{"formula": "monoclinic YLuSi₂", "sg": "No. 6", "xc": "BLYP", "remark": "doubtful: it includes the strain energy of another functional's geometry", "energy relative to the composition-weighted average of YSi and LuSi in their Cmcm forms [meV atom⁻¹]": 6.360}